{"formula": "zinc-blende SiGe", "case": "Ta replacing Si, an ordered alloy, charge 0, spin 1/2, about D2d symmetry, nucleus: Ge with 3 Si at 2.39 to 2.40 Å and 1 Ta at 2.53 Å, 2.53 Å from the atom with the most spin, mean of 4 alike", "xc": "HSE06", "remark": "the isotropic part lacks core polarization", "isotropic ⁷³Ge hyperfine constant [MHz]": 14.6, "b(⁷³Ge) (hyperfine tensor with A∥ = a + 2b) [MHz]": 0.60}
{"formula": "clean Mo(100) + 1.3 F/nm²", "case": "recoil ejection of F from the surface, kick along the outward normal to the F atom, which has 2 F-Mo bonds to the surface and is outermost, 0.79 nm² cell at 0 K", "xc": "r2SCAN", "mean F–Mo anchoring bond length, pre-kick [Å]": 2.14, "q_Bader of the kicked F (before the kick) [e]": -0.70, "mean partial charge from Bader analysis on the molybdenum attached to it before momentum transfer [e]": 0.26}
{"formula": "rutile TiO2", "sg": "P42/mnm, tetragonal", "case": "Os replacing Ti, charge +3, spin 1/2, about D2h symmetry, nucleus: Ti with 6 O at 1.85 to 2.07 Å, 3.07 Å from the atom with the most spin, mean of 2 alike", "xc": "HSE06", "remark": "hardly checked against measurements for such a metal", "A_iso(⁴⁷Ti) [MHz]": -12.3, "axial component of the ⁴⁷Ti hyperfine tensor, (A∥ − a_iso)/2 [MHz]": -1.62}
{"formula": "the gas-phase oxidative addition NbHCp2 + SiH2Cl2 → NbH2(SiHCl2)Cp2", "xc": "PBE0-D3(BJ)//ωB97X-D3(BJ)", "remark": "the same calculation in ωB97M-V missed its lab check on transition metals' reaction enthalpies", "reaction enthalpy ΔHr (298 K) [kJ/mol]": -173.9}
{"formula": "hydroxylated (101) face of α-cristobalite SiO2 with 4.9 OH nm⁻² present as single silanols", "case": "band of the Si-O stretch of O bonded to C and Si (mixed with the symmetric Si-C stretch of CH3 bonded to Si; one mode per cell) at the reacting site after the step O-H* + SiMe3(OEt) → O-SiMe2(OEt)* + CH4, 1.6 nm² cell", "xc": "r2SCAN+rVV10", "remark": "such values missed their lab check in r2SCAN+rVV10; the product may have lower forms", "ω_harm [cm⁻¹]": 744, "harmonic vibrational frequency upon H-to-D isotopic substitution [cm⁻¹]": 634}
{"formula": "α-GaN", "case": "Fe replacing Ga next to P replacing N, charge 0, C3v symmetry", "xc": "HSE06 at r2SCAN's lattice", "average distance between the defect P atom and 3 neighboring Ga atoms [Å]": 2.213}
{"formula": "bilayer of HfSSe (S-Hf-Se from the bottom) on HfSSe (Se-Hf-S from the bottom) sliding from AcB CbA to AcB AcB stacking", "case": "sites lettered from the bottom, anions in capitals", "xc": "LDA", "remark": "not checked against measurements", "in-plane lattice constant held at the single-layer value [Å]": 3.618, "sliding barrier (out of AcB AcB stacking) [meV per unit cell]": 35.55, "sliding barrier per area (out of AcB AcB stacking) [meV/Å²]": 3.135, "sliding barrier (out of AcB CbA stacking) [meV per unit cell]": 0.87, "peak interlayer shear stress (out of AcB AcB stacking) [MPa]": 532}
{"formula": "m-HfO2", "case": "Al replacing Hf next to Y replacing Hf, charge -1, spin 1/2, about C1 symmetry, nucleus: O with 3 Hf at 2.04 to 2.13 Å, 4.9 Å from the atom with the most spin", "xc": "HSE06", "remark": "this charge is never the stable one; the sign means little, as η is near 1", "e²qQ/h for ¹⁷O [MHz]": -0.67, "EFG asymmetry parameter η": 0.98}